Crystal & Symmetry & System & Method & d(Ge–Ge) (most elongated Ge–Ge bond, tensile strain ε = 15%) [Å] & d(Ge–Ge) (most elongated Ge–Ge bond, tensile strain ε = 18%) [Å] & d(Ge–Ge) (most elongated Ge–Ge bond, tensile strain ε = 21%) [Å] & d(Ge–Ge) (most elongated Ge–Ge bond, tensile strain ε = 24%) [Å] & d(Ge–Ge) (most elongated Ge–Ge bond, tensile strain ε = 27%) [Å] & d(Ge–Ge) (most elongated Ge–Ge bond, tensile strain ε = 30%) [Å] \\
\hline
cubic Ge (germanium) & Fd-3m & one-dimensional strain normal to (100), laterally clamped & r2SCAN & 2.589 & 2.616 & 2.643 & 2.671 & 2.700 & 2.728 \\